Computed values

compound  space group  theory  Pugh's ductility index (B/G)  longitudinal sound velocity [km/s]  transverse acoustic velocity [km/s]  mean acoustic wave velocity [km/s]  Debye temperature T_D [K]  minimum lattice thermal conductivity κ_min [W/mK]
Ag3AuSe2  R32, no. 155  DFT (r2SCAN)  6.41  2.95  1.06  1.20  127  0.36